Simulation summary

At the r²SCAN level, MoRu2B4 (Immm) shows a volume of 9 Å³ per atom.
At the r²SCAN level, rhombohedral Y2Ir3Zn (R-3m) shows a volume of 18 Å³ per atom.